tetragonal MgHfPd (P4/nmm) was studied in DFT-PBEsol, where its electronic density of states near the Fermi level (within about 0.2 eV) equals 0.535 states/eV per atom. 2H-TaS2 (-1.5% strain applied along the [11-20] axis) was studied in DFT (LDA), where its electronic density of states near the Fermi level (within about 0.2 eV) equals 0.757 states/eV per atom, its strain energy equals 2.497 meV/atom and its uniaxial normal stress (compression negative) equals -3.021 GPa. Within BEEF-vdW, trigonal MoGeAs (P3_212) is found to have an electronic density of states near the Fermi level (within about 0.2 eV) of 0.715 states/eV per atom. Within optB88-vdW, Ni2Ge2STe3 (R3m) is found to have an electronic density of states near the Fermi level (within about 0.2 eV) of 0.468 states/eV per atom. Within BEEF-vdW, rhombohedral ZnScS2 (R-3m) is found to have an electronic density of states near the Fermi level (within about 0.2 eV) of 0.613 states/eV per atom, a mean carrier speed at the Fermi energy of 2.794 10⁵ m/s, a direction-averaged ωp of 2.902 eV, an in-plane Drude plasma frequency of 2.549 eV, a Drude plasma frequency for light polarized along c of 3.504 eV and a directionally averaged resistivity–mean free path product of 19.75 10⁻¹⁶ Ω m². VNb (Fd-3m) (on the lattice of TaNb) was studied in DFT (r2SCAN), where its electronic density of states near the Fermi level (within about 0.2 eV) equals 0.908 states/eV per atom, its mean carrier speed at the Fermi energy equals 3.522 10⁵ m/s and its spin polarisation in the vicinity of the Fermi level equals -5.41 %. Within DFT (r2SCAN), hexagonal NbCuZn (P-6m2) is found to have an electronic density of states near the Fermi level (within about 0.2 eV) of 0.604 states/eV per atom, a mean carrier speed at the Fermi energy of 3.384 10⁵ m/s, a direction-averaged ωp of 4.539 eV, an in-plane Drude plasma frequency of 3.156 eV, a Drude plasma frequency for light polarized along c of 6.472 eV and a directionally averaged resistivity–mean free path product of 10.62 10⁻¹⁶ Ω m². Within DFT-PBEsol, trigonal Pb2ZnSe2Te (P-3m1) (with the lattice vectors of Pb2CdSe2Te) is found to have an electronic density of states near the Fermi level (within about 0.2 eV) of 0.022 states/eV per atom. rhombohedral HfNb4 (R-3m) was studied in BLYP, where its electronic density of states near the Fermi level (within about 0.2 eV) equals 1.563 states/eV per atom. La3FeSb (P4mm) was studied in optB88-vdW, where its electronic density of states near the Fermi level (within about 0.2 eV) equals 0.855 states/eV per atom. Within LDA+SOC, orthorhombic PtPdAgZn (Pmmm) is found to have an electronic density of states near the Fermi level (within about 0.2 eV) of 0.430 states/eV per atom and a mean carrier speed at the Fermi energy of 5.914 10⁵ m/s. Within DFT-PBEsol, tetragonal NbPtAl2 (P4/mmm) (-1.5% strain applied along the [001] axis) is found to have an electronic density of states near the Fermi level (within about 0.2 eV) of 0.442 states/eV per atom, a mean carrier speed at the Fermi energy of 4.426 10⁵ m/s, a strain energy of 0.679 meV/atom and a uniaxial normal stress (compression negative) of -0.886 GPa.